Computed values

Within CCSD(T)//ωB97X-D3(BJ), the gas-phase dissociative ionization e⁻ + SnMe3(OH) → SnMe2(OH)⁺ + CH3 + 2 e⁻ (remark: not checked against measurements) is found to have a 0 K thermochemical threshold energy of 9.60 eV. Within ωB97M-V//ωB97X-D3(BJ), gaseous ReMe3⁺ (cation of: trimethylrhenium) is found to have a ground-state multiplicity of 4. the CH3C(O)2CHC(CH3)O* + O* → CH3C(O)2CHC(CH2)O* + OH* step on the (10-15) surface of Ru was studied in rev-vdW-DF2 (remark: not checked against measurements), where its reaction energy for separately adsorbed reactants and products equals -0.31 eV. A Zn atom (bonded to 4 O; 3.18 Å from the defect) at interstitial H (charge -1; as H on metal; nearest metals Zn at 1.6 Å, Zn at 1.8 Å, In at 2.7 Å, Zn at 3.2 Å and Zn at 3.6 Å) in a-InGaZnO4 obtained at a quenching rate of 270 K ps⁻¹ was studied in r2SCAN meta-GGA (remark: such values missed their lab check; a learned potential made the glass; the structure isn't a minimum in HSE06; usually not the lowest form at this charge), where its electric quadrupole interaction constant C_Q(⁶⁷Zn) equals 27.3 MHz and its electric-field-gradient (EFG) asymmetry η equals 0.47. gaseous LaI2 (name: lanthanum diiodide) was studied in ωB97X-D3(BJ), where its harmonic wavenumber of normal mode 1 of 3 in order of increasing frequency equals 31 cm⁻¹, its harmonic wavenumber of normal mode 2 of 3 in order of increasing frequency equals 193 cm⁻¹ and its harmonic wavenumber of normal mode 3 of 3 in order of increasing frequency equals 224 cm⁻¹. Within ωB97M-V/SMD//B3LYP-D4, the aqueous cleavage of the As-O bond of As(OH)2-OAs(OH)2 (a cluster model of the native oxide of a III-V compound of As) by HF2⁻ (3 further explicit waters, etchant at 1 mol/L, direct path with no adduct) (remark: this method missed its lab check; the change with temperature is unreliable) is found to have a Δ‡G at 80 °C (greatest increase from the reactants or any preceding local minimum) of 69.1 kJ/mol and a common logarithm of the transition-state theory (TST) rate per bond per second in 1 molar etchant at 80 °C of 2.6. Within r2SCAN meta-GGA, nitrogen substituting for oxygen in amorphous indium gallium zinc oxide (In:Ga:Zn = 10:1:1) (at an O site originally bonded to Ga at 1.84 Å, In at 2.04 Å, In at 2.14 Å) (remark: a learned potential made the glass; not checked against measurements, and a related check on crystals missed; one site in one model) is found to have a transition level (+/-) above E_v of 0.53 eV. Sc7Cl12 (R-3) was studied in optB88-vdW//rev-vdW-DF2 (remark: not checked against measurements; has imaginary modes; its phonons are doubtful; open d shells are described poorly without a U), where its harmonic formation enthalpy at 298 K relative to solid Sc and gaseous Cl2 at 1 bar equals -2.041 eV/atom. the arsenic–tin neutral-atom pair in isolation (lowest electronic state found, head-on collision, by centre-of-mass energy) was studied in scalar-relativistic LDA (remark: not checked against measurements), where its distance of closest approach at 1 eV equals 1.807 angstrom, its distance of closest approach at 3 eV equals 1.739 angstrom, its distance of closest approach at 10 eV equals 1.592 angstrom, its distance of closest approach at 30 eV equals 1.386 angstrom, its distance of closest approach at 100 eV equals 1.124 angstrom and its distance of closest approach at 300 eV equals 0.896 angstrom. the reactant complex of the gas-phase oxidative addition Rh(acac) + HI → RhH(acac)I (triplet; acac: acetylacetonate) was studied in r2SCAN-D4//ωB97X-D3(BJ) (remark: not checked against measurements; a ground state's spin is unsure), where its enthalpy at 298 K with respect to the infinitely separated reactants equals -89.5 kJ/mol. Cu divacancy in Cu (copper) (Fm-3m) was studied in RPBE (remark: not checked against measurements), where its binding energy E_b (2 × Cu vacancy, positive means attraction) equals 0.05 eV. Within r2SCAN+rVV10, a neutral O atom on N's site in Ga-adatom-stabilized clean GaN(0001)-(2×2) surface (1.05 nm² cell) (remark: the polar slab has an unscreened field) is found to have a Bader charge of the O atom (in the second atomic layer) of -1.35 e, a Bader charge of the O atom (in the fourth atomic layer) of -1.35 e and a Bader charge of the O atom (in the sixth atomic layer) of -1.35 e.